Within r2SCAN, Cu in an interstitial position in Li2S8TiZn5 in P-4, no. 81 (remark: with one Li atom pushed out of its site) is found to have a V(host + one Cu atom) − V(host) of 1.6 Å3. Cu in an interstitial position in Bi2CaO6 in P-31m, no. 162 was studied in r2SCAN, where its V(host + one Cu atom) − V(host) equals 12.2 Å3 and its change in total magnetic moment of the cell on adding one Cu atom equals 0.00 μB. Cu in an interstitial position in Hf3Mg2Se8 in P213, no. 198 was studied in r²SCAN+rVV10, where its V(host + one Cu atom) − V(host) equals -1.7 Å3 and its change in total magnetic moment of the cell on adding one Cu atom equals 0.00 μB. Within r²SCAN+rVV10, Cu in an interstitial position in ordered In2Se2.5S0.5 in I-4m2, no. 119 is found to have a V(host + one Cu atom) − V(host) of 2.9 Å3 and a change in total magnetic moment of the cell on adding one Cu atom of 0.00 μB.